DFT results

- deposition of TiSi2(s) from Ti(C6H6)2(g) and 2 SiH4(g), releasing 2 C6H6(g) and 4 H2(g): ωB97M-V with measured sublimation enthalpies and rev-vdW-DF2's formation energy of the solid (remark: this method missed its lab check) reaction enthalpy at 298 K -2.81 eV
- reaction Ti(N(CH3)2)4(g) + 7 AlH3(N(CH3)3)(g) → Al3Ti(s) + 4 AlH2(N(CH3)2)(g) + 7 N(CH3)3(g) + 13/2 H2(g): CCSD(T) with measured sublimation enthalpies and rev-vdW-DF2's formation energy of the solid reaction enthalpy at 298 K 2.59 eV
- the reaction Ru(CO)5(g) + 6 Al(CH3)3(g) → RuAl6(s) + 5 CO(g) + 18 CH3(g): CCSD(T) with measured sublimation enthalpies and rev-vdW-DF2's formation energy of the solid reaction enthalpy at 298 K 30.05 eV
- the reaction Rh(C2H4)2(acac)(g) + 23/2 O3(g) → Rh(s) + 2 C2H4(g) + 5 CO2(g) + 23/2 O2(g) + 7/2 H2O(g), acac: acetylacetonate: ωB97M-V with measured sublimation enthalpies (remark: this method missed its lab check) reaction enthalpy at 298 K -46.93 eV
- reaction 3 Al(CH3CH(CH2)CH3)3(g) + TaCp(CO)4(g) → Al3Ta(s) + CpH(g) + 4 CH3CH(CH3)CH3(g) + 5 CH3C(CH2)CH3(g) + 4 CO(g): ωB97M-V with measured sublimation enthalpies and rev-vdW-DF2's formation energy of the solid (remark: this method missed its lab check) reaction enthalpy at 298 K 1.96 eV
- reaction MoO2I2(g) + 3/2 Si2H6(g) → Mo(s) + SiI2(g) + 2 SiO(g) + 9/2 H2(g): CCSD(T) with measured sublimation enthalpies reaction enthalpy at 298 K 1.91 eV
- reaction Ni(iPr-dad)2(g) + 2 SiH3CH3(g) → NiSi2(s) + 8/3 CH3C(CH2)NH2(g) + 4/3 CH2CNH(g) + 11/3 C2H4(g) + 10/3 H2(g), iPr-dad: 1,4-diisopropyl-1,4-diazabutadiene: ωB97M-V with measured sublimation enthalpies and rev-vdW-DF2's formation energy of the solid (remark: this method missed its lab check) reaction enthalpy at 298 K 4.31 eV
- deposition of WSi2(s) from W(CO)6(g) and 2/3 Si3H8(g), releasing 6 CO(g) and 8/3 H2(g): ωB97M(2) with measured sublimation enthalpies and rev-vdW-DF2's formation energy of the solid (remark: the same calculation in ωB97M-V missed its lab check) reaction enthalpy at 298 K 1.86 eV
- reaction Mo((CH3)3CN)2(N(CH3)2)2(g) + 2 SiH3CH3(g) → MoSi2(s) + 2 CH3C(CH2)CH3(g) + 2 CH3NCH2(g) + 2 HCN(g) + 7 H2(g): ωB97M-V with measured sublimation enthalpies and rev-vdW-DF2's formation energy of the solid (remark: this method missed its lab check) reaction enthalpy at 298 K 4.02 eV
- reaction Ir(C2H4)2Cp(g) + 5/2 CH3CH2OH(g) → Ir(s) + 5/2 CH3CHO(g) + 9/2 C2H4(g): ωB97M(2) with measured sublimation enthalpies (remark: the same calculation in ωB97M-V missed its lab check) reaction enthalpy at 298 K 2.72 eV
- the reaction Ru(acac)2(CO)2(g) + 6 NH3(g) → Ru(s) + 6 HCN(g) + 6 CO(g) + 13 H2(g), acac: acetylacetonate: ωB97M-V with measured sublimation enthalpies (remark: this method missed its lab check) reaction enthalpy at 298 K 16.28 eV
- 2 RuH2(PF3)4 (g) + 9 SiH2Cl2 (g) → Ru2Si3 (s) + 6 SiHCl3 (g) + 8 PF3 (g) + 8 H2 (g): ωB97M-V with measured sublimation enthalpies and rev-vdW-DF2's formation energy of the solid (remark: this method missed its lab check) reaction enthalpy at 298 K 0.10 eV
- reaction NbCp(CO)4(g) + 2 SiH3CH3(g) → NbSi2(s) + 5/3 CH3CCH(g) + 4 CO(g) + 7/6 H2(g) + 2 CH4(g): ωB97M(2) with measured sublimation enthalpies and rev-vdW-DF2's formation energy of the solid (remark: the same calculation in ωB97M-V missed its lab check) reaction enthalpy at 298 K 2.02 eV
- reaction Ir(EtCp)(cod)(g) + 1/2 Si2Cl6(g) + 4 H2(g) → IrSi(s) + cyclo[C(CHCH3)CHCHCHCH](g) + 2 C2H4(g) + C2H2(g) + 2 CH4(g) + 3 HCl(g), cod: 1,5-cyclooctadiene: CCSD(T) with measured sublimation enthalpies and rev-vdW-DF2's formation energy of the solid reaction enthalpy at 298 K 3.09 eV
- reaction TaBr5(g) + 9 SiH2I2(g) → TaSi2(s) + 9/2 SiI4(g) + 5/2 SiBr2(g) + 9 H2(g): ωB97M-V with measured sublimation enthalpies and rev-vdW-DF2's formation energy of the solid (remark: this method missed its lab check) reaction enthalpy at 298 K 1.37 eV
- reaction 3 Mo(C6H6)2(g) + SiH3CH3(g) → Mo3Si(s) + 37/6 C6H6(g) + 5/2 H2(g): ωB97M-V with measured sublimation enthalpies and rev-vdW-DF2's formation energy of the solid (remark: this method missed its lab check) reaction enthalpy at 298 K -7.10 eV
- reaction 3 Al(N(CH3)2)3(g) + Sc(N(CH3)2)3(g) → Al3Sc(s) + 12 CH3NCH2(g) + 6 H2(g): ωB97M-V with measured sublimation enthalpies and rev-vdW-DF2's formation energy of the solid (remark: this method missed its lab check) reaction enthalpy at 298 K 14.85 eV
- reaction Al(N(CH3)2)3(g) + Rh(CH2CHCH2)(CO)2(g) → RhAl(s) + CH3CHCH2(g) + HN(CH3)2(g) + 2 CH3NCH2(g) + 2 CO(g): ωB97M(2) with measured sublimation enthalpies and rev-vdW-DF2's formation energy of the solid (remark: the same calculation in ωB97M-V missed its lab check) reaction enthalpy at 298 K 1.18 eV
- reaction 5 MoO2Br2(g) + 18 SiHCl3(g) + 18 H2(g) → Mo5Si3(s) + 5 SiBr2(g) + 10 SiO(g) + 54 HCl(g): ωB97M(2) with measured sublimation enthalpies and rev-vdW-DF2's formation energy of the solid (remark: the same calculation in ωB97M-V missed its lab check) reaction enthalpy at 298 K 51.36 eV